Formula & Space group & Functional & Calculated Eg [eV] \\
\hline
BiKCl4 & C2/c & HSE & 4.84 \\
SrGeF4 & P4/nmm & HSE & 5.32 \\
ThCrN2 & P4/mmm & HSE & 0.00 \\
Sn2In3AgSe8 & R3m & HSE & 0.00 \\
UAgBr6 & P-31m & HSE & 2.24 \\
Sr2GeS4 & P21/m & GW (G₀W₀@r2SCAN) & 4.18 \\
Mn3PSe8 & R-3m & HSE & 0.12 \\
anhydrous magnesium sulfate & I41/amd & HSE & 7.94 \\